DFT results

1. PtNiSi in No. 216: PBE mean density of states in a window of roughly ±0.2 eV centred on E_F 0.512 states/eV per atom, Fermi velocity averaged over the Fermi surface 5.624 10⁵ m/s
2. In4N3Cl3 in No. 8, (001)-plane biaxial strain: +1%, cell clamped out of plane: HSE06@PBE (remark: doubtful: the step to a band edge, which was taken from another method's bands, may not hold here) calculated lowest direct bandgap 0.490 eV